According to DFT (PBEsol), Cu on the Cd site in CdSe₄Zn₃ (space group Cm, no. 8) (1 in 4) (remark: doubtful) has a total spin moment m_s of the cell of 0.468 μB and a highest spin magnetic moment among all atomic sites of 0.134 μB.
According to HSE06 hybrid DFT, CSc₃(112̄0) surface (space group R3̄m, no. 166) (6.5 Å film) has a calculated E_gap of 0.00 eV.